First-principles data

## B2 ruthenium monosilicide, Ru-site As (As_Ru), 1 in 16
LAK results
remark: doubtful: it includes the strain energy of another functional's geometry
substitutional energy: 5.74 eV